Computed values

optPBE-vdW predicts that cadmium tin selenide (Cd5Sn3Se8) (No. 166) (-1.5% (0001) biaxial strain) has a mean atomic volume of 25.2 Å³ per atom.
r²SCAN+D3(BJ)+SOC predicts that InGa5N6 (P3m1) has a mean atomic volume of 11.9 Å³ per atom.